DFT results

near-interfacial C_i defect in the SiO₂-on-4H-SiC(112̄0) structure, 0.7 Å into the amorphous SiO2 from interface 2, bonded to 1 C + 1 O at charge +2, bonded to 1 C + 1 O + 1 Si at charge -2 by r2SCAN meta-GGA (remark: one site in one model; the same calculation in HSE06 missed its lab check) => thermodynamic transition level ε(+2/0) relative to the 4H-SiC valence band maximum 0.64 eV